1. rutile SnO2 [P42/mnm], Ga on Sn's site next to Sb on Sn's site, in its lowest form at each charge: HSEsol (remark: the supercell may bias an open shell's anisotropy; not checked against measurements) lowest principal value of the elastic dipole tensor for q = +1, E_F = E_VBM (positive = expansive) -14.4 eV, intermediate principal component of the defect elastic dipole in charge state +1, Fermi energy at the valence-band maximum, positive for a defect that expands the host -11.1 eV, largest principal value of the elastic dipole tensor in charge state +1 with the Fermi level at the VBM (positive for lattice expansion) -1.6 eV
2. ferroelectric orthorhombic hafnium(IV) oxide, nitrogen–scandium defect pair (N_O–Sc_Hf), ground-state configuration in each charge state: DD-r2SCAN (remark: not checked against measurements) lowest principal value of the elastic dipole tensor for q = +2, E_F = E_VBM (positive = expansive) -2.5 eV, intermediate principal component of the defect elastic dipole in charge state +2, Fermi energy at the valence-band maximum, positive for a defect that expands the host 5.9 eV, largest principal value of the elastic dipole tensor in charge state +2 with the Fermi level at the VBM (positive for lattice expansion) 12.1 eV
3. zircon-type hafnium(IV) silicate, boron–lanthanum defect pair (B_Si–La_Hf), ground-state configuration in each charge state: r2SCAN (remark: not checked against measurements) lowest principal value of the force dipole tensor at defect charge q = 0 (positive when it dilates the crystal) 14.0 eV, intermediate principal elastic dipole component, charge 0 (sign convention: positive = expansive) 16.7 eV, largest principal value of the elastic dipole tensor in charge state 0 (positive for lattice expansion) 24.6 eV
4. monoclinic zirconium(IV) oxide [P21/c, #14], lanthanum–vacancy defect pair (La_Zr–V_O), ground-state configuration in each charge state: HSE06 (remark: the supercell may bias an open shell's anisotropy; not checked against measurements) lowest principal value of the force dipole tensor at defect charge q = 0 (positive when it dilates the crystal) 4.3 eV, intermediate principal elastic dipole component, charge 0 (sign convention: positive = expansive) 12.0 eV, largest principal value of the elastic dipole tensor in charge state 0 (positive for lattice expansion) 16.3 eV
5. 4H-carborundum, sulfur–fluorine defect pair (S_C–F_i), ground-state configuration in each charge state: DD-r2SCAN (remark: not checked against measurements) lowest principal value of the force dipole tensor at defect charge q = 0 (positive when it dilates the crystal) 25.2 eV, intermediate principal elastic dipole component, charge 0 (sign convention: positive = expansive) 25.4 eV, largest principal value of the elastic dipole tensor in charge state 0 (positive for lattice expansion) 26.9 eV
6. cubic zinc monosulfide, aluminum–aluminum defect pair (Al_Zn–Al_Zn), ground-state configuration in each charge state: DD-r2SCAN (remark: the pair may not be bound; not checked against measurements) lowest principal value of the elastic dipole tensor for q = +2, E_F = E_VBM (positive = expansive) 3.2 eV, intermediate principal component of the defect elastic dipole in charge state +2, Fermi energy at the valence-band maximum, positive for a defect that expands the host 3.4 eV, largest principal value of the elastic dipole tensor in charge state +2 with the Fermi level at the VBM (positive for lattice expansion) 3.5 eV
7. α-Al2O3 [R-3c], Hf on Al's site next to Si on Al's site, in its lowest form at each charge: HSE06 (remark: not checked against measurements) lowest principal value of the elastic dipole tensor for q = -2, E_F = E_VBM (positive = expansive) 16.2 eV, intermediate principal component of the defect elastic dipole in charge state -2, Fermi energy at the valence-band maximum, positive for a defect that expands the host 57.0 eV, largest principal value of the elastic dipole tensor in charge state -2 with the Fermi level at the VBM (positive for lattice expansion) 57.0 eV
8. cubic boron nitride, carbon–magnesium defect pair (C_B–Mg_B), ground-state configuration in each charge state: HSE06 (remark: not checked against measurements) lowest principal value of the force dipole tensor at defect charge q = 0 (positive when it dilates the crystal) 19.2 eV, intermediate principal elastic dipole component, charge 0 (sign convention: positive = expansive) 20.6 eV, largest principal value of the elastic dipole tensor in charge state 0 (positive for lattice expansion) 24.2 eV
9. gallium monoarsenide, tin–vacancy defect pair (Sn_Ga–V_As), ground-state configuration in each charge state: DD-r2SCAN lowest principal value of the elastic dipole tensor for q = +2, E_F = E_VBM (positive = expansive) 2.4 eV, intermediate principal component of the defect elastic dipole in charge state +2, Fermi energy at the valence-band maximum, positive for a defect that expands the host 6.0 eV, largest principal value of the elastic dipole tensor in charge state +2 with the Fermi level at the VBM (positive for lattice expansion) 6.0 eV
10. cubic yttrium sesquioxide, scandium at the yttrium position, ground-state configuration in each charge state: r2SCAN (remark: the supercell may bias an open shell's anisotropy; not checked against measurements) lowest principal value of the elastic dipole tensor for q = -1, E_F = E_VBM (positive = expansive) -6.4 eV, intermediate principal component of the defect elastic dipole in charge state -1, Fermi energy at the valence-band maximum, positive for a defect that expands the host -4.3 eV, largest principal value of the elastic dipole tensor in charge state -1 with the Fermi level at the VBM (positive for lattice expansion) -2.2 eV
11. elemental silicon, gold–carbon defect pair (Au_Si–C_Si), ground-state configuration in each charge state: r2SCAN lowest principal value of the elastic dipole tensor for q = +1, E_F = E_VBM (positive = expansive) -19.8 eV, intermediate principal component of the defect elastic dipole in charge state +1, Fermi energy at the valence-band maximum, positive for a defect that expands the host -19.8 eV, largest principal value of the elastic dipole tensor in charge state +1 with the Fermi level at the VBM (positive for lattice expansion) 0.3 eV
12. alpha-quartz SiO2 [P3221], Mg on Si's site next to N on O's site, in its lowest form at each charge: DD-r2SCAN (remark: the supercell may bias an open shell's anisotropy; not checked against measurements) lowest principal value of the elastic dipole tensor for q = +2, E_F = E_VBM (positive = expansive) -4.7 eV, intermediate principal component of the defect elastic dipole in charge state +2, Fermi energy at the valence-band maximum, positive for a defect that expands the host 0.2 eV, largest principal value of the elastic dipole tensor in charge state +2 with the Fermi level at the VBM (positive for lattice expansion) 7.6 eV
13. aluminium nitride, zinc–zirconium defect pair (Zn_Al–Zr_Al), ground-state configuration in each charge state: DD-r2SCAN (remark: not checked against measurements) lowest principal value of the force dipole tensor at defect charge q = 0 (positive when it dilates the crystal) 12.2 eV, intermediate principal elastic dipole component, charge 0 (sign convention: positive = expansive) 18.6 eV, largest principal value of the elastic dipole tensor in charge state 0 (positive for lattice expansion) 19.3 eV
14. magnesium monoxide, gallium–nitrogen defect pair (Ga_Mg–N_O), ground-state configuration in each charge state: DD-r2SCAN (remark: the pair may not be bound; the supercell may bias an open shell's anisotropy; not checked against measurements) lowest principal value of the elastic dipole tensor for q = +2, E_F = E_VBM (positive = expansive) 4.8 eV, intermediate principal component of the defect elastic dipole in charge state +2, Fermi energy at the valence-band maximum, positive for a defect that expands the host 6.8 eV, largest principal value of the elastic dipole tensor in charge state +2 with the Fermi level at the VBM (positive for lattice expansion) 6.8 eV
15. bixbyite diindium trioxide [Ia-3, #206], gallium–oxygen defect pair (Ga_In–O_i), ground-state configuration in each charge state: HSE06 (remark: not checked against measurements) lowest principal value of the force dipole tensor at defect charge q = 0 (positive when it dilates the crystal) -3.3 eV, intermediate principal elastic dipole component, charge 0 (sign convention: positive = expansive) -0.4 eV, largest principal value of the elastic dipole tensor in charge state 0 (positive for lattice expansion) 2.9 eV
16. rhombohedral lanthanum aluminium oxide [R-3c, #167], magnesium–nitrogen defect pair (Mg_Al–N_O), ground-state configuration in each charge state: r2SCAN (remark: rough, as the host's stress is far from linear; not checked against measurements) lowest principal value of the elastic dipole tensor for q = +4, E_F = E_VBM (positive = expansive) 12.3 eV, intermediate principal component of the defect elastic dipole in charge state +4, Fermi energy at the valence-band maximum, positive for a defect that expands the host 26.3 eV, largest principal value of the elastic dipole tensor in charge state +4 with the Fermi level at the VBM (positive for lattice expansion) 39.4 eV
17. cubic scandium sesquioxide [Ia-3, #206], zirconium–zirconium defect pair (Zr_Sc–Zr_Sc), ground-state configuration in each charge state: r2SCAN (remark: not checked against measurements) lowest principal value of the force dipole tensor at defect charge q = 0 (positive when it dilates the crystal) 5.3 eV, intermediate principal elastic dipole component, charge 0 (sign convention: positive = expansive) 6.8 eV, largest principal value of the elastic dipole tensor in charge state 0 (positive for lattice expansion) 9.3 eV
18. ordered Hf0.5Zr0.5O2 [Pc, #7], yttrium–vacancy defect pair (Y_Zr–V_O), ordered alloy, ground-state structure in each charge state: r2SCAN (remark: the supercell may bias an open shell's anisotropy; not checked against measurements) lowest principal value of the force dipole tensor at defect charge q = 0 (positive when it dilates the crystal) 3.2 eV, intermediate principal elastic dipole component, charge 0 (sign convention: positive = expansive) 4.4 eV, largest principal value of the elastic dipole tensor in charge state 0 (positive for lattice expansion) 7.0 eV
19. α-titanium [P63/mmc, #194], nickel-vacancy complex (Ni_Ti–V_Ti), in the most stable geometry along its diffusion pathway: RPBE (remark: a rival form or path lies close; the same calculation in PBEsol missed its lab check) lowest principal elastic dipole moment (positive sign: defect expands the lattice) -13.1 eV, intermediate eigenvalue of the elastic dipole tensor (positive for lattice expansion) -10.6 eV, highest principal component of the elastic dipole tensor, P_max (positive for expansion of the host) -6.1 eV
20. rutile germanium(IV) oxide [P42/mnm, #136], cobalt at an interstitial site, in the most stable geometry along its diffusion pathway: HSE06 (remark: a rival form or path lies close; not checked against measurements) lowest principal value of the elastic dipole tensor for q = +3, E_F = E_VBM (positive = expansive) 9.5 eV, intermediate principal component of the defect elastic dipole in charge state +3, Fermi energy at the valence-band maximum, positive for a defect that expands the host 16.4 eV, largest principal value of the elastic dipole tensor in charge state +3 with the Fermi level at the VBM (positive for lattice expansion) 35.2 eV